First-principles data

r2SCAN + SOC predicts that Ga$_2$CoV (P4/mmm) has a magnetic anisotropy constant K of 0.0047 MJ/m³ and a magnetic anisotropy energy (MAE) of 0.0008 meV per magnetic atom.
r2SCAN + SOC predicts that Ce2Fe17C3 (R-3m) has a magnetic anisotropy constant K of -0.35 MJ/m³ and a magnetic anisotropy energy (MAE) of -0.032 meV per magnetic atom.
r2SCAN + SOC predicts that Ni$_9$MnLa$_2$ (Cmmm) has a magnetic anisotropy constant K of 0.24 MJ/m³, a magnetic anisotropy energy (MAE) of 0.088 meV per magnetic atom, an anisotropy field of 1.4 T, a magnetic hardness parameter of 1.25 and a BH_max limit of 39 kJ/m³.
r2SCAN + SOC gives Fe$_3$Mn$_5$ (Cmmm) a magnetic anisotropy constant K of 0.34 MJ/m³, a magnetic anisotropy energy (MAE) of 0.027 meV per magnetic atom, an anisotropy field of 0.85 T, a magnetic hardness parameter of 0.65 and a BH_max limit of 206 kJ/m³.
r2SCAN + SOC gives Ga$_2$Fe$_3$ (R$\bar{3}$m) a magnetic anisotropy constant K of 0.14 MJ/m³, a magnetic anisotropy energy (MAE) of 0.021 meV per magnetic atom, an anisotropy field of 0.33 T, a magnetic hardness parameter of 0.38 and a BH_max limit of 204 kJ/m³.
r2SCAN + SOC gives Mn3Fe (Cmcm) a magnetic anisotropy constant K of 0.027 MJ/m³ and a magnetic anisotropy energy (MAE) of 0.0022 meV per magnetic atom.
r2SCAN + SOC predicts that CuPd$_6$V (P4/mmm) has a magnetic anisotropy constant K of 0.079 MJ/m³ and a magnetic anisotropy energy (MAE) of 0.056 meV per magnetic atom.
r2SCAN + SOC predicts that CrMo$_4$Ti (C2/m) has a magnetic anisotropy constant K of 0.026 MJ/m³ and a magnetic anisotropy energy (MAE) of 0.015 meV per magnetic atom.